DFT results

With rev-vdW-DF2, we obtain for the CH₃CH₂CH₂CH₃/Ir(100) adsorption system a d_C–C of the adsorbed species of 1.52 Å and a d_C–H of the adsorbed species of 1.15 Å. With rev-vdW-DF2, we obtain for Ru(Me-amd)2 adsorbed on Al/Ru-terminated RuAl(110) (Me-amd: N,N'-dimethylacetamidinate) a d_C–C of the adsorbed species of 1.51 Å.